First-principles data

1. rhombohedral SrSiF (R-3m, no. 166): DFT-LDA bulk modulus 74 GPa
2. hexagonal uranium arsenide UAs (P63/mmc, no. 194): GGA-PBEsol theoretical density 8.951 g/cm3, mean nearest-neighbor separation 2.800 Å, lattice parameter a 4.849 Å, cell length c 5.702 Å, minimum nearest-neighbour distance for U 2.800 Å [expt.: UAs (face-centred cubic, Fm-3m): density 10.77 g/cm³]
3. monoclinic barium copper chromium fluoride BaCuCrF6 (C2, no. 5): HSE06 hybrid DFT R(589 nm) 5.176 %, index of refraction n for 589 nm light 1.589, k (589 nm) 0.000, index of refraction n for 193 nm light 1.623, k (193 nm) 0.060
4. tetragonal strontium gold aluminum silicide Sr2Au3AlSi4 (P-4m2, no. 115): r2SCAN meta-GGA E_f -0.5 eV/atom